First-principles data

crystal & symmetry & theory & result \\
\hline
intermetallic Sr$_3$Au$_8$Bi & R3m & r²SCAN & Au 5d electron count per atom (filled states) 9.8; occupied Au 5d band centre relative to E$_F$ -4.59 eV; Bi 6s electron count per atom (filled states) 1.9; occupied Bi 6s band centre relative to E$_F$ -10.84 eV; Bi 6p electron count per atom (filled states) 4.0; occupied Bi 6p band centre relative to E$_F$ -2.35 eV \\
lanthanum fluoride selenide (LaSeF) & P6$_3$/mmc & r²SCAN & La 5d electron count per atom (filled states) 1.4; mean energy of the filled lanthanum 5d states measured from the valence band edge -3.21 eV; La 4f electron count per atom (filled states) 0.2; mean energy of the filled lanthanum 4f states measured from the valence band edge -2.31 eV; Se 4p electron count per atom (filled states) 4.7; mean energy of the filled selenium 4p states measured from the valence band edge -1.19 eV \\
Cs2HgSn3S8 & P212121 & r2SCAN+rVV10 & Sn 5p electron count per atom (filled states) 2.0; S 3p electron count per atom (filled states) 4.7; mean energy of the filled sulfur 3p states measured from the valence band edge -1.79 eV \\
yttrium tin selenide Y$_3$SnSe$_2$ & C2/c & r2SCAN+rVV10 & Y 4d electron count per atom (filled states) 2.0; Sn 5s electron count per atom (filled states) 1.3; occupied Sn 5s band centre relative to E$_F$ -7.75 eV; Sn 5p electron count per atom (filled states) 3.2; occupied Sn 5p band centre relative to E$_F$ -2.01 eV; Se 4p electron count per atom (filled states) 4.6 \\
double perovskite Cs2AgInBr6 & Fm-3m & r2SCAN+rVV10 & In 5p electron count per atom (filled states) 1.5; Br 4p electron count per atom (filled states) 5.5; mean energy of the filled bromine 4p states measured from the valence band edge -1.87 eV \\
sodium yttrium scandium telluride Na$_3$YSc$_2$Te$_6$ & C2/m & r2SCAN+rVV10 & Y 4d electron count per atom (filled states) 1.9; Sc 3d electron count per atom (filled states) 1.6; Te 5s electron count per atom (filled states) 1.8; mean energy of the filled tellurium 5s states measured from the valence band edge -10.54 eV; Te 5p electron count per atom (filled states) 4.9; mean energy of the filled tellurium 5p states measured from the valence band edge -2.11 eV \\
C10H13CuN3O6 & P-1 & r2SCAN+rVV10 & C 2p electron count per atom (filled states) 2.6; mean energy of the filled carbon 2p states measured from the valence band edge -5.50 eV; O 2p electron count per atom (filled states) 4.7; mean energy of the filled oxygen 2p states measured from the valence band edge -4.03 eV \\
W2Rh3Pt3 & Pm & r²SCAN & W 5d electron count per atom (filled states) 4.7; occupied W 5d band centre relative to E$_F$ -3.80 eV; Rh 4d electron count per atom (filled states) 8.2; occupied Rh 4d band centre relative to E$_F$ -3.30 eV; Pt 5d electron count per atom (filled states) 8.8; occupied Pt 5d band centre relative to E$_F$ -4.44 eV \\
zirconium iridium boride ZrIr$_3$B$_4$ & P6$_3$/m & r²SCAN & Zr 4d electron count per atom (filled states) 3.0; occupied Zr 4d band centre relative to E$_F$ -4.45 eV; Ir 5d electron count per atom (filled states) 7.8; occupied Ir 5d band centre relative to E$_F$ -4.58 eV; B 2p electron count per atom (filled states) 2.5; occupied B 2p band centre relative to E$_F$ -5.72 eV \\
Eu3AuO6 & P-1 & r²SCAN & Eu 5d electron count per atom (filled states) 1.2; mean energy of the filled europium 5d states measured from the valence band edge -3.12 eV; Eu 4f electron count per atom (filled states) 6.2; mean energy of the filled europium 4f states measured from the valence band edge -1.23 eV; Au 5d electron count per atom (filled states) 8.7; mean energy of the filled gold 5d states measured from the valence band edge -4.55 eV \\
intermetallic LaPd$_4$Al$_6$ & P-6m2 & r²SCAN & La 5d electron count per atom (filled states) 2.2; occupied La 5d band centre relative to E$_F$ -2.40 eV; La 4f electron count per atom (filled states) 0.2; occupied La 4f band centre relative to E$_F$ -1.96 eV; Pd 4d electron count per atom (filled states) 9.3; occupied Pd 4d band centre relative to E$_F$ -3.92 eV \\
intermetallic Rh$_6$AuZn$_5$ & Immm & r²SCAN & Rh 4d electron count per atom (filled states) 8.6; occupied Rh 4d band centre relative to E$_F$ -2.02 eV; Au 5d electron count per atom (filled states) 9.6; occupied Au 5d band centre relative to E$_F$ -4.82 eV; Zn 3d electron count per atom (filled states) 10; occupied Zn 3d band centre relative to E$_F$ -6.78 eV \\
titanium cobalt aluminum boride Ti$_2$Co$_5$AlB$_2$ & P4/mbm & r²SCAN & B 2p electron count per atom (filled states) 2.7; occupied B 2p band centre relative to E$_F$ -4.68 eV \\
intermetallic BaSr$_2$Ga$_2$Sn$_2$ & Immm & r²SCAN & Ba 5p electron count per atom (filled states) 6.0; occupied Ba 5p band centre relative to E$_F$ -13.71 eV; Ga 4s electron count per atom (filled states) 1.2; occupied Ga 4s band centre relative to E$_F$ -6.55 eV; Ga 4p electron count per atom (filled states) 2.6; occupied Ga 4p band centre relative to E$_F$ -2.46 eV \\
potassium actinium scandium telluride K$_2$AcScTe$_4$ & P2/m & r2SCAN+rVV10 & K 3p electron count per atom (filled states) 6.0; mean energy of the filled potassium 3p states measured from the valence band edge -13.76 eV; Sc 3d electron count per atom (filled states) 1.6; mean energy of the filled scandium 3d states measured from the valence band edge -1.68 eV; Ac 6d electron count per atom (filled states) 1.9; Ac 5f electron count per atom (filled states) 0.5 \\
MgGaSn & I4mm & r²SCAN & Ga 4s electron count per atom (filled states) 1.5; occupied Ga 4s band centre relative to E$_F$ -5.45 eV; Ga 4p electron count per atom (filled states) 2.2; occupied Ga 4p band centre relative to E$_F$ -3.53 eV; Sn 5s electron count per atom (filled states) 1.6; occupied Sn 5s band centre relative to E$_F$ -6.75 eV \\
Au2Zn3Sn2 & P63/mmc & r²SCAN & Au 5d electron count per atom (filled states) 9.6; occupied Au 5d band centre relative to E$_F$ -5.71 eV; Zn 3d electron count per atom (filled states) 10; occupied Zn 3d band centre relative to E$_F$ -8.01 eV; Sn 5s electron count per atom (filled states) 1.7; occupied Sn 5s band centre relative to E$_F$ -7.39 eV \\
intermetallic Ba$_2$Pt$_3$AgBi$_4$ & P-4m2 & r2SCAN+rVV10 & Ba 5p electron count per atom (filled states) 6.0; occupied Ba 5p band centre relative to E$_F$ -13.73 eV; Pt 5d electron count per atom (filled states) 9.2; occupied Pt 5d band centre relative to E$_F$ -3.04 eV; Ag 4d electron count per atom (filled states) 9.8; occupied Ag 4d band centre relative to E$_F$ -5.08 eV \\
intermetallic Ni$_2$CuGa$_2$ & P4/mbm & r²SCAN & Ga 4p electron count per atom (filled states) 2.5; occupied Ga 4p band centre relative to E$_F$ -4.18 eV \\
intermetallic CrPd$_{12}$Bi$_3$ & P4/mmm & r²SCAN & Cr 3d electron count per atom (filled states) 4.8; occupied Cr 3d band centre relative to E$_F$ -1.50 eV; Pd 4d electron count per atom (filled states) 9.3; occupied Pd 4d band centre relative to E$_F$ -2.81 eV; Bi 6s electron count per atom (filled states) 1.7; occupied Bi 6s band centre relative to E$_F$ -11.43 eV \\
Ba2AgPaS5 & Cmc21 & r2SCAN+rVV10 & Ag 4d electron count per atom (filled states) 9.8; mean energy of the filled silver 4d states measured from the valence band edge -3.40 eV; Ba 5p electron count per atom (filled states) 6.0; mean energy of the filled barium 5p states measured from the valence band edge -12.38 eV; Pa 6d electron count per atom (filled states) 2.8; Pa 5f electron count per atom (filled states) 1.7 \\
intermetallic Mg$_2$NiAu$_8$ & Immm & r²SCAN & Ni 3d electron count per atom (filled states) 8.9; occupied Ni 3d band centre relative to E$_F$ -1.06 eV; Au 5d electron count per atom (filled states) 9.8; occupied Au 5d band centre relative to E$_F$ -4.50 eV \\
C13H6S12 & P-1 & r2SCAN+rVV10 & C 2p electron count per atom (filled states) 3.0; H 1s electron count per atom (filled states) 0.6; mean energy of the filled hydrogen 1s states measured from the valence band edge -7.29 eV; S 3p electron count per atom (filled states) 3.9; mean energy of the filled sulfur 3p states measured from the valence band edge -5.42 eV \\
BaSe$_2$S & Cc & r2SCAN+rVV10 & Ba 5p electron count per atom (filled states) 6.0; mean energy of the filled barium 5p states measured from the valence band edge -12.78 eV; Se 4p electron count per atom (filled states) 4.6; mean energy of the filled selenium 4p states measured from the valence band edge -2.19 eV; S 3p electron count per atom (filled states) 4.4; mean energy of the filled sulfur 3p states measured from the valence band edge -3.40 eV \\